orthorhombic Ba3Cu2O5(010) surface (Immm, orthorhombic), 6.1 Å film / r²SCAN / ionisation energy: 3.4 eV
tetragonal ordered PbSe0.8Te0.2(110) surface (I4/mmm, tetragonal), 12.4 Å film / BEEF-vdW / ionisation energy: 4.6 eV
orthorhombic TlGaO2(010) surface (Ima2, orthorhombic), 4.0 Å film / PBEsol / ionisation energy: 5.5 eV
hexagonal RbAlPH(11-20) surface (P63mc, hexagonal), 7.9 Å film / HLE17 / ionisation energy: 4.3 eV
tetragonal ordered Cd0.8Hg0.2Se(100) surface (I-4m2, tetragonal), 8.6 Å film / mBEEF / ionisation energy: 6.0 eV
orthorhombic Sc2S2Se(100) surface (Immm, orthorhombic), 3.7 Å film / GAM / ionisation energy: 5.6 eV
GaAsO4 (C2221), (110) surface, 10.0 Å film / LDA / ionisation energy: 8.3 eV
tetragonal Mg2CdZn2Te5(100) surface (I-4m2, tetragonal), 6.7 Å film / AM05 / ionisation energy: 5.2 eV
tetragonal Ag2CdSiS4(100) surface (I-42m, tetragonal), 13.8 Å film / HSE12 / ionisation energy: 6.9 eV
orthorhombic Cd3S2Te(010) surface (Fdd2, orthorhombic), 12.8 Å film / PBEsol / ionisation energy: 5.7 eV
monoclinic TaNbO5(010) surface (P21/m, monoclinic), 5.7 Å film / PBEsol / ionisation energy: 6.2 eV
monoclinic Ga3AlAs2Sb2(010) surface (Cm, monoclinic), 10.5 Å film / BEEF-vdW / ionisation energy: 5.0 eV
monoclinic Rb2MoO2S2(001) surface (C2/c, monoclinic), 4.2 Å film / r2SCAN+SOC / ionisation energy: 5.7 eV
BeHgS2 (Pmn21), (100) surface, 7.4 Å film / r²SCAN / ionisation energy: 6.4 eV
cubic LaOH(110) surface (F-43m, cubic), 9.9 Å film / HSE12s / ionisation energy: 5.0 eV
orthorhombic BeHgZnTe3(010) surface (Imm2, orthorhombic), 8.5 Å film / MS1 / ionisation energy: 5.0 eV
rhombohedral BiSbTe3 (R3m, rhombohedral), atomically thin sheet, 3 layers / HSE03 (remark: doubtful) / ionisation energy: 5.1 eV
MgZn2S3 (Imm2), (010) surface, 5.8 Å film / PBEsol / ionisation energy: 6.4 eV
tetragonal HgSb2(110) surface (I41/amd, tetragonal), 4.1 Å film / r²SCAN / ionisation energy: 4.4 eV
tetragonal Cs2SnBr4I2(100) surface (I4/mmm, tetragonal), 11.9 Å film / LDA / ionisation energy: 6.2 eV
Ag3MnF7, (010) slab, about 11 Å thick (on the ordered crystal's own axes) / PBEsol / ionisation energy: 6.1 eV
monoclinic AcCN2F(010) surface (P21/m, monoclinic), 12.3 Å film / PBEsol / ionisation energy: 4.6 eV
Cd2HgO3 (R-3m), (11-20) surface, 6.8 Å film / HSE06 / ionisation energy: 5.9 eV
monoclinic Ga5PAs2Sb2(010) surface (Cm, monoclinic), 8.2 Å film / r²SCAN / ionisation energy: 5.1 eV
Cd3Se2Te (Imm2), (010) surface, 19.8 Å film / HSE06 / ionisation energy: 5.9 eV
rhombohedral magnesium carbodiimide(11-20) surface (R-3m, rhombohedral), 6.5 Å film / LDA / ionisation energy: 5.9 eV
delafossite ScCuO2(11-20) surface (R-3m, rhombohedral), 8.0 Å film / HISS / ionisation energy: 5.3 eV
tetragonal HfZrN2O(100) surface (I4mm, tetragonal), 6.0 Å film / PBEsol / ionisation energy: 4.6 eV
RaS2 (C2/c), (010) surface, 9.6 Å film / mTASK / ionisation energy: 4.3 eV
orthorhombic LaSO(110) surface (Cmce, orthorhombic), 10.7 Å film / PBEsol / ionisation energy: 3.5 eV
rhombohedral PbAt2 (R-3m, rhombohedral), atomically thin sheet, 1 layer / HSE06 / ionisation energy: 6.3 eV
YZnPS, sheet / r2SCAN+D3(BJ) / ionisation energy: 6.5 eV